Computed values

anatase TiO₂, Mg interstitial defect, with the pure elements as reservoirs by r2SCAN with HSE06 band edges (remark: a lower state may be missing; not checked against measurements) → defect formation energy E^f for a mid-gap Fermi level -4.81 eV, defect charge state q (EF at midgap) 2 e
wurtzite AlN, O-for-N substitution, charge +1, no free-carrier scattering, 1e20 defects/cm³, averaged over directions by PBEsol (partly with r2SCAN force constants) + T-matrix and Boltzmann transport (remark: the same calculation in r2SCAN missed its lab check on dopants that give free carriers; the defect's scattering is probably a little low) → κ_lat at 300 K with the defect modeled as a pure force-constant perturbation 273 W/m·K
dried a-SiO₂ with strained, exposed Si atoms and 1.4 free OH groups per nm², C atom (bonded to 3 H and C; 0.4 Å above the adsorbate-free surface's top heavy atom) of intact adsorbed SiMe3(NEt2), coverage 0.69 per nm² by r2SCAN+rVV10 (remark: one small patch, and a learned potential made the glass; the surface is metastable, as it has a lower form) → C–H bond length 1.09 Å, C-C bond distance 1.52 Å
cubic Y₂O₃ [No. 206], Cl-for-O substitution, charge +1, atom: Y with 5 O at 2.16 to 2.29 Å and 1 Cl at 2.76 Å, 2.8 Å from the defect by HSE06 ΔSCF on r2SCAN geometries (remark: such values missed their lab check, which had only other elements) → yttrium 3d core-electron binding energy minus its value at the same site in the defect-free lattice 0.58 eV, Y 3d core-level shift with respect to the site-averaged pristine bulk value 0.56 eV